| crystal | symmetry | system | method | remark | result |
|---|---|---|---|---|---|
| Pb2SnSTe2 | P3m1 | at 3 GPa | DFT-LDA | without LO-TO splitting | top zone-centre optical mode 192 1/cm |
| SrO3 | Aea2 | +3% shear strain between [100] and [010] | GGA-PBEsol | - | lowest q = 0 optical phonon frequency ν_opt (minus sign if imaginary) 58.17 1/cm; mean electronic dielectric constant ε∞ 3.105; n_avg (long-wavelength limit, mean over directions) 1.762 |
| InAl4N5 | R-3m | -1.6% biaxial strain in the (0001) plane | r²SCAN | - | lowest q = 0 optical phonon frequency ν_opt (minus sign if imaginary) 123.7 1/cm; average lattice thermal conductivity at 300 K 24.45 W/mK; κ_lat ⊥ c at 300 K 29.09 W/mK; c-axis phonon thermal conductivity κph at T = 300 K 15.15 W/mK; average lattice thermal conductivity of the isotopically pure crystal at 300 K 24.48 W/mK |
| SrBiSbSnO6 | R3 | - | MACE-MPA-0 (machine-learned potential) | - | cell volume per atom 17 Å^3/atom |